| crystal | space group | system | method | result |
|---|---|---|---|---|
| SbH4I | P4/nmm | - | vdW-DF-C09 | formation energy from the elements -0.04 eV/atom |
| Li2MgCoF6 | R3, No. 146 | - | DFT-HSE06 | lattice parameter a 5.074 Å; lattice parameter c 13.81 Å; mass per unit volume 3.414 g cm⁻³; mean distance to the closest neighbouring atom 1.934 Å; Li–neighbour distance averaged over the 3 closest atoms 1.918 Å |
| L10 CoPt | P4/mmm, No. 123 | Ir_Pt, 6.25% Ir | DFT-PBEsol | average DOS within approximately ±0.4 eV of the Fermi level 1.203 states/eV per atom; spin polarisation of the electronic states near the Fermi level -47.31 %; total spin magnetic moment of the cell 35.72 μ_B; maximum site-projected spin moment 1.877 μ_B |
| Y2ZnGa3 | P3m1, No. 156 | - | DFT-r2SCAN | lattice parameter a 4.335 Å; lattice parameter c 7.421 Å |